Simulation summary

## amorphous InGaZnO4 (cooled at 3 K/ps), Zn atom (bonded to 3 O; to 4 O without the defect; 1.75 Å from the defect) at an O vacancy (charge 0; the missing O was bonded to 3 In and 1 Zn; nearest metals Zn at 1.7 Å, In at 1.8 Å, In at 2.6 Å, In at 3.1 Å and In at 3.3 Å)
r²SCAN results
remark: not checked against measurements; a learned potential made the glass; with the core hole its sign may differ
initial-state Zn 1s binding-energy shift (relative to its element's mean in the defect-free film): 0.59 eV
initial-state Zn 1s binding-energy shift (relative to the same atom without the defect): 0.71 eV